Calculated properties

Compound; Theory; Hirshfeld charge of the molybdenum atom in the product [e]
gas-phase oxidative addition of H2O to MoI4 to form MoH(OH)I4; ωB97X-D3(BJ); 0.48